The reaction [C5H13O2Si]* + Ru(tmm)(CO)3 → [C5H13O2Si]Ru(tmm)(CO)2* + CO (Ru(tmm)(CO)3 = tricarbonyl(trimethylenemethane)ruthenium) at a full inhibitor layer of trimethoxy(propyl)silane (bound by Si(nPr)(OMe)3 + H* → SiC5H13O2* + CH4O; 2.0 per nm²), less one molecule per cell, on amorphous TiO2 with 4.1 OH per nm² (1.46 nm² cell) was studied in r2SCAN+rVV10 (remark: one patch of a glass that a learned potential made), where its atoms-in-molecules (AIM) charge of the reacting O atom at the transition state equals -1.40 e, its atoms-in-molecules (AIM) charge of the reacting Ru atom at the transition state equals 0.88 e and its atoms-in-molecules (AIM) charge of the reacting C atom at the transition state equals 1.14 e.